First-principles data

Crystal; Symmetry; Functional; Mean plasma frequency [eV]
Cu2In3; P-3m1; r2SCAN, from the Fermi surface; 7.59
A15 Nb3Ga; Pm-3n; r2SCAN, from the Fermi surface; 4.58
MoNZr; P4/nmm; r2SCAN, from the Fermi surface; 4.99
K3Sr3Zn; Imm2; r2SCAN, from the Fermi surface; 2.53
Sc3Si2; P4/mbm; r2SCAN+rVV10, from the Fermi surface; 2.56
S6Ta3Te2W; Imm2; r2SCAN, from the Fermi surface; 2.15
ZrTe5; Cmcm; r2SCAN, from the Fermi surface; 0.70
C2GeTi3 MAX phase; -; r2SCAN, from the Fermi surface; 4.26